DFT results

formula; space group; case; method; remark; ΔEf [eV]
Ca₄ZnAl; No. 123; neutral Al-on-Ca antisite defect (Al_{Ca}) (4-fold site), pure-element reservoirs, 24-atom supercell; PBEsol; -; -0.02
NbOsSb; No. 216; neutral interstitial Os (Osᵢ), pure-element reservoirs, 24-atom supercell; SevenNet-0 (machine-learned potential); -; 0.88
Co₃Ni; No. 194; neutral Co vacancy (V_{Co}), 24-site supercell, μ_Co at the Co-rich limit; vdW-DF-cx; doubtful: it includes the strain energy of another functional's geometry; 2.47
CaPd₇; No. 225; neutral Pd vacancy (V_{Pd}) (next to 12 Pd), 32-site supercell, μ_Pd at the Pd-rich limit; HSE06; doubtful: it includes the strain energy of another functional's geometry; 2.03
HfTiSe3Te; Pm; neutral Se vacancy (site 1 of 3), 24-atom cell, from the pure elements; PET-OMAD-S (machine-learned potential); doubtful: it includes the strain energy of another functional's geometry; 2.47
MgZn₃S₂Te₂; No. 6; neutral Mg-on-Zn antisite defect (Mg_{Zn}) (site 1 of 3), pure-element reservoirs, 32-atom supercell; rMS-RPBEl; doubtful: it includes the strain energy of another functional's geometry; -0.93
La₅Rh₂Bi; No. 69; neutral interstitial Bi (Biᵢ), pure-element reservoirs, 32-atom supercell; PBEsol; -; -0.36
Sc₄CdZnO₈; No. 216; neutral interstitial H (Hᵢ), pure-element reservoirs, 28-atom supercell; LDA; doubtful: it includes the strain energy of another functional's geometry; 1.37
TiFe₄Zn; No. 216; neutral Ti-on-Fe antisite defect (Ti_{Fe}), pure-element reservoirs, 24-atom supercell; PET-OMat-S (machine-learned potential); -; 0.51
SnGa₂O₄; No. 40; neutral Sn vacancy (V_{Sn}), pure-element reservoirs, 42-atom supercell; HSE06; -; 4.05
Y8CN3; R-3m; neutral C vacancy, 48-atom cell, from the pure elements; TM; doubtful: it includes the strain energy of another functional's geometry; 2.05
PtCuTe₄; No. 10; neutral Cu vacancy (V_{Cu}), pure-element reservoirs, 48-atom supercell; SCAN+rVV10; doubtful: it includes the strain energy of another functional's geometry; 0.77
Zn₃Ga₂Ge₃N₈; No. 81; neutral Ga vacancy (V_{Ga}) (site 2 of 2), pure-element reservoirs, 32-atom supercell; HSE06; doubtful: it includes the strain energy of another functional's geometry; 7.56
Cr2RhN; P-6m2; neutral Cr vacancy, 36-atom cell, from the pure elements; LDA; doubtful: it includes the strain energy of another functional's geometry; 2.86
TiNbCAs; No. 164; neutral Nb-on-As antisite defect (Nb_{As}), pure-element reservoirs, 32-atom supercell; rev-vdW-DF2; doubtful: it includes the strain energy of another functional's geometry; 3.91
Ta₂NbWSi₈; No. 10; neutral Nb-on-Ta antisite defect (Nb_{Ta}) (site 1 of 2), pure-element reservoirs, 24-atom supercell; r²SCAN; -; -0.16